DFT results

With PBEsol ΔSCF on r²SCAN+rVV10 geometries, we obtain for an S atom (in SH; bonded to H, and to 3 Ru of the surface) of the adsorbed product of the step H2S → SH* + H* (H2S dissociates at a bond to H) on (2×2)-O_hcp/Ru(0001) at θ_O = 0.25 (θ = 0.99 nm⁻²) (remark: the product may have lower forms) a S 2p3/2 BE (vs. EF, one-point calibration to experiment) of 162.58 eV.
With vdW-DF2, we obtain for hexafluoroacetylacetone (enol) adsorbed on bare W(110) (associative (non-dissociative) adsorption at 0.88 nm⁻²) (remark: the same calculation in r2SCAN+rVV10 missed its lab check) an Ead (negative values indicate attraction to the surface) of -2.08 eV.
With HSE06 hybrid DFT, we obtain for β-MgPd3 (Pm-3m) (remark: not checked against measurements; this method has a lower state, which isn't used) a G/A (ballistic) across (001) of 0.774 ×10¹⁵ S/m², a G/A (ballistic) across (110) of 0.827 ×10¹⁵ S/m², a G/A (ballistic) across (111) of 0.824 ×10¹⁵ S/m² and a mean ballistic G/A, averaged over all planes of 0.811 ×10¹⁵ S/m².
With r²SCAN+rVV10, we obtain for the band of the C-C stretch of CH3 bonded to C (mixed with the wag of CH2 bonded to C and Si; one mode per cell) at the reacting site after the step O-H* + Si(nPr)Cl3 → O-Si(nPr)Cl2* + HCl on α-cristobalite SiO2(101) with 4.9 single silanols per nm² (1.6 nm² cell) (remark: not checked against measurements; the product may have lower forms) an infrared intensity I⊥ (per cell, field perpendicular to the surface plane) of 0.1 km/mol.